Computed values

Calculations on rhombohedral B2 Co1 In1 O6 (space group R-3, no. 148) with HSE06 yield a high-frequency dielectric constant of 4.06, a n of 2.02, an optical birefringence of 0.164, a reflectance R (hν < Eg) of 0.113 and an electronic contribution to the polarizability of 11.0 Å³ per formula unit.